Simulation summary

When Y5SiTe5 (space group C2/m) is calculated with DFT-r2SCAN, the D_calc is 5.396 g/cc, the mean nearest-neighbour distance is 2.972 Å, the cell parameter a is 13.71 Å, the unit cell dimension b is 6.111 Å, the c-axis lattice parameter is 8.615 Å and the cell angle beta (conventional cell) is 108.7 degrees.

When Nb2Mo16C9 (space group Cm) (dopants on mutually distant sites) is calculated with r2SCAN-L, the mean density of states in a window of roughly ±0.4 eV centred on EF is 0.617 states/eV per atom.

When the (100) surface of LaBS3 (space group P21/m) (20.1 Å film) is calculated with DFT-PBEsol, the EA is 4.17 eV.

We ran DFT-r2SCAN on ordered Hf0.25Zr1.75S (space group Cm) and found that its E_f is -1.23 eV per atom.